Crystal, Symmetry, System, Method, Result, lab value
Ti4Mn3Ga, Im-3m, -, DFT (PBEsol), mass density 6.63 g/cc; decomposition energy ΔEd (compound minus competing phases) 65 meV per atom; density of states at the Fermi level 1.06 per eV per atom, -
ζ-V2O5, -, -, r2SCAN meta-GGA, mass density 3.46 g/cc; decomposition energy ΔEd (compound minus competing phases) 35 meV per atom; cohesive energy Ec 5.79 eV per atom, "V2O5 (Pmmn): density = 3.36 g/cm³ (293 K), cohesive energy = 5.56 eV per atom"
NiTeSe5, "P2_1/m, no. 11", -, r2SCAN+rVV10, mass density 5.76 g/cc; decomposition energy ΔEd (compound minus competing phases) 53 meV per atom; cohesive energy Ec 3.09 eV per atom; density of states at the Fermi level 0.06 per eV per atom, -
Cu2NiIn, "Pnma, no. 62", -, r2SCAN meta-GGA, mass density 9.01 g/cc; decomposition energy ΔEd (compound minus competing phases) 51 meV per atom; cohesive energy Ec 3.77 eV per atom; density of states at the Fermi level 0.41 per eV per atom, -
MnSnVO6, "P2/c, no. 13", -, r2SCAN+U+rVV10, mass density 5.68 g/cc; decomposition energy ΔEd (compound minus competing phases) 38 meV per atom, -
CuAlSn2, "P2_1, no. 4", -, r2SCAN meta-GGA, mass density 5.63 g/cc; decomposition energy ΔEd (compound minus competing phases) 74 meV per atom; cohesive energy Ec 3.55 eV per atom; density of states at the Fermi level 0.15 per eV per atom, -
RbMnO2, "I-42d, no. 122", -, r2SCAN+U, mass density 4.23 g/cc; decomposition energy ΔEd (compound minus competing phases) 138 meV per atom; density of states at the Fermi level 0.34 per eV per atom, -
TiSnO2, "R-3m, no. 166", -, r2SCAN+U+rVV10, mass density 5.66 g/cc; decomposition energy ΔEd (compound minus competing phases) 217 meV per atom; density of states at the Fermi level 0.35 per eV per atom, -
Ga2TaTe5, "P2_1/m, no. 11", -, r2SCAN+rVV10, mass density 6.52 g/cc; decomposition energy ΔEd (compound minus competing phases) 53 meV per atom; cohesive energy Ec 3.71 eV per atom; density of states at the Fermi level 0.29 per eV per atom, -
Nd2TiVO6, "I4/m, no. 87", -, r2SCAN meta-GGA, mass density 6.77 g/cc; density of states at the Fermi level 0.03 per eV per atom, -
Zr3NbRu4B8, Pm, -, r2SCAN meta-GGA, mass density 7.89 g/cc; decomposition energy ΔEd (compound minus competing phases) 47 meV per atom; cohesive energy Ec 6.87 eV per atom; density of states at the Fermi level 0.25 per eV per atom, -
LiInGe2, "P6_3/mmc, no. 194", -, r2SCAN meta-GGA, mass density 5.10 g/cc; decomposition energy ΔEd (compound minus competing phases) 165 meV per atom; cohesive energy Ec 3.01 eV per atom; density of states at the Fermi level 0.28 per eV per atom, -
LaTm4OsTe4, "Cm, no. 8", -, r2SCAN+rVV10, mass density 8.69 g/cc; decomposition energy ΔEd (compound minus competing phases) 41 meV per atom; density of states at the Fermi level 0.21 per eV per atom, -
Ba5Ti2Re2O13, Cmcm, -, r2SCAN meta-GGA, mass density 7.47 g/cc; decomposition energy ΔEd (compound minus competing phases) 19 meV per atom; cohesive energy Ec 6.13 eV per atom, -
GaGeF7, "Pnna, no. 52", -, r2SCAN+rVV10, mass density 4.03 g/cc; decomposition energy ΔEd (compound minus competing phases) 15 meV per atom; cohesive energy Ec 4.20 eV per atom, -
Cs12Pb12B12Se37, "P1, no. 1", -, r2SCAN+rVV10, mass density 5.14 g/cc; decomposition energy ΔEd (compound minus competing phases) 36 meV per atom; cohesive energy Ec 3.75 eV per atom, -
PtGaAl, "F-43m, no. 216", -, r2SCAN meta-GGA, mass density 9.38 g/cc; decomposition energy ΔEd (compound minus competing phases) 8 meV per atom; cohesive energy Ec 4.84 eV per atom; density of states at the Fermi level 0.36 per eV per atom, -
V4N5, "I4/m, no. 87", -, r2SCAN meta-GGA, mass density 5.61 g/cc; decomposition energy ΔEd (compound minus competing phases) 87 meV per atom; cohesive energy Ec 5.86 eV per atom; density of states at the Fermi level 0.42 per eV per atom, -
MnAl2Sn, P-1, -, r2SCAN meta-GGA, mass density 4.86 g/cc; decomposition energy ΔEd (compound minus competing phases) 50 meV per atom; cohesive energy Ec 3.57 eV per atom; density of states at the Fermi level 0.38 per eV per atom, -
NiSc2SbO6, "P6_3/m, no. 176", -, r2SCAN+U+rVV10, mass density 5.16 g/cc; decomposition energy ΔEd (compound minus competing phases) 231 meV per atom, -
4H-BaMnO2, -, -, r2SCAN+U, mass density 5.43 g/cc; decomposition energy ΔEd (compound minus competing phases) 8 meV per atom, -
Bi2VTe5, "P4/mmm, no. 123", -, r2SCAN+rVV10, mass density 7.42 g/cc; decomposition energy ΔEd (compound minus competing phases) 241 meV per atom; cohesive energy Ec 2.95 eV per atom; density of states at the Fermi level 0.37 per eV per atom, -
TiF4, "P-42_1m, no. 113", -, r2SCAN+rVV10, mass density 3.37 g/cc; cohesive energy Ec 5.35 eV per atom, "TiF4 (Pnma): density = 2.798 g/cm³ (293.7 K), cohesive energy = 5.06 eV per atom (heats of formation)"
Mn4Fe10O21, "C2/c, no. 15", -, r2SCAN+U, mass density 5.20 g/cc; decomposition energy ΔEd (compound minus competing phases) 24 meV per atom, -
HgReCl6, "C2, no. 5", -, r2SCAN+rVV10, mass density 4.78 g/cc; decomposition energy ΔEd (compound minus competing phases) -16 meV per atom; cohesive energy Ec 2.97 eV per atom, -
Ti(CO3)2, I-42d, -, r2SCAN+rVV10, mass density 2.61 g/cc; decomposition energy ΔEd (compound minus competing phases) 144 meV per atom; cohesive energy Ec 6.06 eV per atom, -
Ca3SiSe5, P21, -, r2SCAN meta-GGA, mass density 3.55 g/cc; decomposition energy ΔEd (compound minus competing phases) 54 meV per atom; cohesive energy Ec 4.29 eV per atom, -
Li2Ba2Se3, "Pbam, no. 55", non-spin-polarized, r2SCAN meta-GGA, mass density 4.59 g/cc; cohesive energy Ec 4.02 eV per atom, -
Tl4TiO4, "P2_1/c, no. 14", -, r2SCAN+rVV10, mass density 7.83 g/cc; decomposition energy ΔEd (compound minus competing phases) 20 meV per atom; cohesive energy Ec 4.46 eV per atom, -
YHfGe2N5, P21/m, -, r2SCAN meta-GGA, mass density 6.71 g/cc; cohesive energy Ec 5.61 eV per atom, -
CaFeSn(PO4)3, "R3c, no. 161", -, r2SCAN+U, mass density 3.50 g/cc; decomposition energy ΔEd (compound minus competing phases) -1 meV per atom, -
ScGaO2, "P2_1/m, no. 11", -, r2SCAN meta-GGA, mass density 4.48 g/cc; decomposition energy ΔEd (compound minus competing phases) 130 meV per atom; cohesive energy Ec 5.86 eV per atom; density of states at the Fermi level 0.06 per eV per atom, -